DFT results

r2SCAN gives an In atom (bonded to 6 O; 3.62 Å from the defect) at an O vacancy (charge 0; the missing O was bonded to 4 Zn; nearest metals Zn at 1.6 Å, Zn at 1.7 Å, Zn at 1.8 Å, Zn at 1.9 Å and Zn at 2.7 Å) in amorphous In-Ga-Zn-O (In:Ga:Zn = 1:3:6) (remark: not checked against measurements; a learned potential made the glass; with the core hole its sign may differ) an initial-state In 1s binding-energy shift (relative to its element's mean in the defect-free film) of -0.31 eV and an initial-state In 1s binding-energy shift (relative to the same atom without the defect) of 0.03 eV.
rev-vdW-DF2 gives decomposition of surface-bound SiH to H* and Si* on Si-terminated CoSi2 (111) a Si-H distance in the transition state (breaking bond) of 1.60 Å, a magnitude of the transition state's imaginary frequency (rigid slab) of 530 cm-1, a net Bader charge on the adsorbate in the transition state of 0.03 e and a zero-point correction to the forward barrier of -0.08 eV.
r²SCAN+rVV10 gives Lu/Nb co-substituted ZrO2 (monoclinic, P21/c) with cation fractions of 12.5% and 12.5%, respectively (0 GPa, Zr24Lu4Nb4O64 quasirandom supercell, single configuration) an effective coordination number of O of 3.4 and a mean bond length of O of 2.134 Å.
r²SCAN+rVV10 gives wurtzite AlN(0001) sandwiched between short-circuited Ti-terminated TiB2(0001) electrodes (single-domain film of 8 cation layers, abrupt interfaces, AlB2-type TiB2 coherently strained to the film) (remark: not checked against measurements) an out-of-plane electric field in the film (negative if it opposes the polarization) of 11.2 MV/cm.
r²SCAN on r²SCAN+rVV10 geometries predicts that wurtzite AlN with B replacing Al at the 180° domain wall on (10-10) (zigzag IDB* under -2% biaxial strain normal to the polar axis, one defect in charge state 0 per 92 Å² of boundary) (remark: not checked against measurements) has a binding energy to the wall (positive if they attract) of 0.238 eV and a size of its energy difference between the two domains of 0.000 eV.
HSE06 + transition-state theory with a kT/h prefactor predicts that a regular Ga-O bond near the interface of amorphous HfO2 on amorphous InGaZn4O7 (2.1 Å into the amorphous InGaZn4O7 from interface 1, total charge 0, reaction: Ga-O + H2 → Ga-H + H-O) (remark: one path at one site in one model; the products have a lower arrangement; not checked against measurements) has a log10 of the zero-point-corrected reverse rate per second (at 125 °C) of 8.8 and a log10 of the zero-point-corrected reverse rate per second (at 400 °C) of 10.7.
PBE0-D3(BJ)/SMD//B3LYP-D4 predicts that the aqueous cleavage of the Si-O bond of SiF2-O in the ring SiF2O(SiH2O)4 (a cluster model of SiO2) by water (3 further explicit waters, in pure water, associative path) (remark: this method missed its lab check) has a Gibbs energy of the reactant complex relative to the separated reactants (25 °C) of 23.3 kJ/mol, a Gibbs energy of the first transition state relative to the separated reactants (Si-O forms, 25 °C) of 39.1 kJ/mol, a Gibbs energy of the first intermediate relative to the separated reactants (adduct, 25 °C) of 22.3 kJ/mol, a Gibbs energy of the second intermediate relative to the separated reactants (adduct, 25 °C) of 32.5 kJ/mol, a Gibbs energy of the third intermediate relative to the separated reactants (adduct, 25 °C) of 39.6 kJ/mol and a Gibbs energy of the product complex relative to the separated reactants (25 °C) of 22.7 kJ/mol.
HSE06-D3(BJ)//r²SCAN+rVV10 predicts that the CuCl2 (001) surface (1.67 nm² surface cell) (remark: a lower magnetic state may exist) has a highest occupied level of the slab (relative to vacuum) of -7.99 eV and a lowest unoccupied level of the slab (relative to vacuum) of -5.46 eV.
r²SCAN+rVV10 predicts that TiCl4 adsorbed on bare TiC(100) (coverage 0.82 per nm², intact) has a shortest bond from adsorbate Cl to surface Ti of 2.56 Å, a shortest bond from adsorbate Ti to surface C of 1.94 Å and a largest change in Ti-Cl bond length on adsorption of 0.165 Å.
r²SCAN+rVV10 gives phenol adsorbed on bare anatase TiO2(101) (adsorbed as the whole molecule, 0.86 per square nanometre) a shortest bond from adsorbate O to surface Ti of 2.39 Å, a shortest hydrogen bond (O-H···O, from the adsorbate's H to the acceptor) of 2.17 Å, a largest change in C-O bond length on adsorption of 0.026 Å and a largest change in O-H bond length on adsorption of 0.014 Å.
rev-vdW-DF2 predicts that As substituting for Sn in free-standing monolayer 1T-SnS2 has a most stable charge with Fermi level in mid gap of 0.00 e.
one-shot HSE06 on r²SCAN+rVV10 orbitals and geometries predicts that a substrate-free Hf0.5Zr0.5O2 film with a thickness of 6 cation layers, cut parallel to the (111) plane of the polar Pca21 crystal ([001] polar axis, alternating Hf/Zr cation planes, OH⁻ adsorption on the positive face and H⁺ adsorption on the negative face, 2 of each per 91 Å² (1×2) cell) (remark: not checked against measurements) has a surface energy (mean of both faces, relative to the crystal and free H2O at 0 K) of 0.94 J/m², an energy relative to the bulk monoclinic (P21/c) phase and free H2O at 0 K of 288.9 meV per cation, an energy of the crystal that it was cut from relative to the bulk monoclinic (P21/c) phase of 66.1 meV per cation and an energy change from the bare film (per pair of charges put on the faces, taking up H2O, negative if favorable) of -2.142 eV.
LAK on r²SCAN geometries gives a Zn atom (bonded to 4 O at 1.93 to 2.14 Å) in amorphous In-Ga-Zn-O (In:Ga:Zn = 5:1:6) (quenched, defect-free, sample ID 3) (remark: such values missed their lab check; a learned potential made the glass) a quadrupole coupling C_Q of ⁶⁷Zn of -17.4 MHz.
DLPNO-CCSD(T)/CBS//B3LYP-D4 plus ωB97M-V/SMD solvation predicts that the aqueous-phase scission of the Si-O linkage by HF with H3O⁺ in the Si(CH3)(OH)2-OH cluster representing a low-κ organosilicate dielectric (1 M pre-complexed etchant, +3 explicit H2O, associative route) (remark: this method missed its lab check; in ωB97M-V/SMD it lies below a neighboring minimum, so is no barrier from that side) has a Gibbs energy of the second transition state relative to the separated reactants (Si-O breaks, 25 °C) of 17.5 kJ/mol.
PBEsol on HSE06 geometries gives an As_Zr center in m-zirconium dioxide (charge -2, spin 1/2, about C1 symmetry, nucleus: O with 3 Zr at 2.05 to 2.16 Å, 2.42 Å from the atom with the most spin) (remark: this charge is never the stable one) an isotropic ¹⁷O hyperfine coupling a of -21.7 MHz, an axial ¹⁷O hyperfine coupling b (A∥ = a + 2b) of -4.28 MHz and a net spin on the atom (in its Voronoi cell) of 0.042 electrons.
r2SCAN predicts that polar Pca2₁ Hf0.5Zr0.5O2 containing Gd on 12.5% of cation sites together with compensating O-site vacancies on 3.12% of O sites ((001)-oriented film, ε = 0% (biaxial), one Hf14Zr14Gd4O62 special quasirandom structure, monodomain, x1 along the long cell axis, x3 along P referenced to fluorite) (remark: not checked against measurements) has a piezoelectric constant d33,f of a clamped film (along its normal) of -1.76 pm/V.
RPBE predicts that interfacial C at coincident Mo(110)/Ru(0001) (A = 1.05 nm² per solute, coincidence lattice of 15:16 surface meshes, azimuthal rotation 24.7°, Ru strained by 3% and 0.9%) (remark: the same calculation in r2SCAN missed its lab check; an idealized interface, with no sites tried inside the Ru) has a Rice-Wang change in the work of separation per solute atom (negative if embrittling) (solute on the Mo fracture surface) of -0.49 eV.
B2GP-PLYP-D3(BJ)//ωB97X-D3(BJ) predicts that the gas-phase dissociative electron attachment e⁻ + GeH3Ph → GeH2Ph⁻ + H (remark: not checked against measurements) has a thermochemical threshold energy at 0 K of 1.77 eV.
ωB97M-V//r²SCAN+rVV10 gives atomic F adsorbed on GaN(0001), with three Cl for every four top Ga atoms (coverage of 0.95 × 10¹⁴ cm⁻²) (remark: not checked against measurements; the slab has an unscreened polarization field; at best metastable, as a reacted form is lower in r2SCAN+rVV10) an adsorption energy (negative if bound) of -1.98 eV and an adsorption energy (against half a free F2 molecule) of -1.16 eV.
PBE0-D3(BJ)//ωB97X-D3(BJ) predicts that the gas-phase ion-pair formation e⁻ + AlMe2(iBu) → AlMe(iBu)⁺ + CH3⁻ + e⁻ (remark: not checked against measurements) has a thermochemical threshold energy at 0 K of 9.25 eV.
HSE06-D3(BJ)//r²SCAN+rVV10 gives the etch step *OH + *OH → *O + H2O(g) (H2O forming from OH and a neighbouring OH; once the site has reacted with 2 HCl) on adsorbate-free amorphous HfO2 (1.19 nm² surface cell) (remark: not checked against measurements; a better way to the gas may need less; one patch of a glass that a learned potential made) a desorption energy of the gaseous product of 1.15 eV.
HISS gives a Cl_i center in Si (silicon) (N↑ − N↓ equivalent to 0 μB at q = +1 and 1 μB at q = 0) (remark: depends on the cell's size; such values missed their lab check) a vertical photoionization energy (electron release from charge 0) of 0.08 eV, a vertical emission energy if radiative (hole capture at charge 0) of 1.34 eV and a vertical photoionization energy (hole release from charge +1) of 1.39 eV.
RPBE//rev-vdW-DF2 gives the reaction RuH2* + H* → RuH* + H2* on Al-terminated RuAl(100) (remark: this method puts whole depositions too far uphill) a reaction energy (each species adsorbed separately) of 1.12 eV.
rev-vdW-DF2 gives adsorbed CH3N(CH3)CH2C(CH3)O on Cu(111) (remark: this method missed its lab check) an adsorption energy (negative if bound) of -0.86 eV and a formation energy (against CH4(g), H2O(g), NH3(g) and H2(g)) of 4.56 eV.
r2SCAN gives S on C's site next to interstitial O in 4H-SiC (P63mc) (4H polytype, charge 0, Cs symmetry, local vibrational mode: the highest of 2) (remark: the structure may be metastable in r2SCAN; may lie within the host's longitudinal optical band) a harmonic wavenumber of 1001 cm-1 and a harmonic wavenumber (¹⁸O in place of ¹⁶O at the defect's O) of 986 cm-1.
r2SCAN gives a Zn atom (bonded to 4 O; 3.34 Å from the defect) at an O vacancy (charge +2; the missing O was bonded to 1 In and 3 Zn; nearest metals Zn at 2.0 Å, Zn at 2.0 Å, Zn at 2.3 Å, In at 2.4 Å and In at 3.3 Å) in amorphous In-Ga-Zn-O (In:Ga:Zn = 1:1:2) (remark: not checked against measurements; a learned potential made the glass; includes a lasting rearrangement of the glass; without the cell's charged background, about 0.2 eV higher per unit of positive charge; with the core hole its sign may differ) an initial-state Zn 1s binding-energy shift (relative to its element's mean in the defect-free film) of 0.19 eV and an initial-state Zn 1s binding-energy shift (relative to the same atom without the defect) of 0.25 eV.
scalar-relativistic MP2 gives an isolated pair of neutral Ne and Sn atoms (lowest electronic state found, relative to the separate atoms) (remark: not checked against measurements) an interaction energy (0.2 Å apart) of 9132.1 eV, an interaction energy (0.25 Å apart) of 5617.5 eV, an interaction energy (0.3 Å apart) of 3699.9 eV, an interaction energy (0.35 Å apart) of 2581.1 eV, an interaction energy (0.4 Å apart) of 1857.5 eV and an interaction energy (0.45 Å apart) of 1347.9 eV.
r²SCAN+rVV10 predicts that wurtzite AlN with Hf replacing Al at the 180° domain wall on (10-10) (IDB* in the zigzag orientation, +4% equibiaxial strain transverse to the polarization, +1 charge state, 94 Å² of boundary per defect, propagation restricted to a planar wall) (remark: not checked against measurements; uncorrected for its images' field, which can attract the wall) has a barrier for the wall to step through the defect (easier direction) of 1.748 eV, a barrier for the wall to step through the defect (harder direction) of 1.828 eV, a highest overall climb for the wall to pass the defect (easier direction) of 2.121 eV and a highest overall climb for the wall to pass the defect (harder direction) of 2.154 eV.
optB88-vdW//PBE0-D3(BJ) predicts that the gas-phase reaction Al(CH3CH(CH2)CH3)2(N(CH3)2) → Al(CH3CH(CH2)CH3)(N(CH3)2)(CH3) + CH3CHCH2 (remark: not checked against measurements) has a reaction enthalpy at 298 K of 72.1 kJ/mol.
r²SCAN+rVV10 gives the reaction Si-C + HCl → Si-Cl + H-C of one molecule with one Si-C bond in organosilicate glass (SiCOH) with CH2 as a quarter of its bridges (modelled as Si32C16O48H32) (at one 1.87 Å bond picked for a low transition state, with the attacked Si bonded to 2 O and 2 C, and the leaving C to 2 H and 2 Si at angles of 108°, 108° and 120° to the bond) (remark: this method missed its lab check on reaction energies; the glass is a bond-switching model) a reaction energy (from the free gas and the empty glass, negative if favourable) of -0.02 eV.
r2SCAN gives B diffusing interstitially in Ru (ruthenium metal) (P6_3/mmc, no. 194) (rate-limiting transition state for 3D diffusion, B adjacent to 6 Ru) (remark: rough, from a coarse k-mesh) a relaxation volume of 11.6 Å³.
transition-state theory on rev-vdW-DF2//r²SCAN+rVV10 predicts that the reaction Mo(NMe2)4 → C8H23MoN4* + H* (by C-H scission, on the surface's metal atoms; Mo(NMe2)4 = tetrakis(dimethylamido)molybdenum) at a full inhibitor layer of acetic acid (bound by AcOH → C2H3O2* + ½ H2; 5.6 per nm²) on bare TiN(100) (1.78 nm² cell, gas at 10 Pa) (remark: not checked against measurements; from a constrained structure, not a true saddle; with estimated vibrations) has a log10 of the reaction probability per collision (250 °C) of -39.7.